Calculated properties

Q: What does DFT (PBEsol) give for TiPdGeSi (space group Pmn21)?
A: The mean atomic volume is 15 Å^3/atom.

Task: estimate the PET-OMat-S (machine-learned potential) result for tetragonal MnFeIr$_2$Co$_2$Pb$_2$ (space group #115).
Answer: mean atomic volume 16 Å^3/atom

Task: estimate the DFT (LDA) result for rhombohedral In$_5$Al$_3$P$_4$Sb$_4$ (space group #160) (remark: doubtful: it includes the strain energy of another functional's geometry).
Answer: E$_f$ -0.2 eV per atom

Q: What does WC give for tetragonal Ta$_4$Re (space group #87)?
A: The electronic DOS in a window of about ±0.2 eV centered on the Fermi energy is 0.801 states/eV per atom.